First-principles data

Within RPA@r2SCAN, CaPbF4 in P4/mmm is found to have an energy of mixing from CaF2 and PbF2 in the Fm-3m structure of 25.38 meV/atom.